Computed values

quadruple perovskite GdMn₄Cu₃O₁₂, point defect Cu_Mn⁰, supercell size: 40 atoms, reference: pure elements by DFT-r2SCAN (remark: doubtful) → defect formation enthalpy ΔHf 4.04 eV
InGa₅P₆ (R3), point defect In_Ga⁰ (site 1 of 3), supercell size: 24 atoms, reference: pure elements by optB88-vdW (remark: doubtful: it includes the strain energy of another functional's geometry) → defect formation enthalpy ΔHf 0.68 eV
MgSc₂Ge₂ (P4/mbm), point defect Cᵢ⁰, supercell size: 30 atoms, reference: pure elements by r²SCAN+SOC (remark: doubtful: it includes the strain energy of another functional's geometry) → defect formation enthalpy ΔHf 0.10 eV
Hf₄TiS₄Se₆ (P3m1), point defect V_Hf⁰ (site 1 of 4), supercell size: 45 atoms, reference: pure elements by SevenNet-l3i5+D3(BJ) (machine-learned potential) → defect formation enthalpy ΔHf 7.34 eV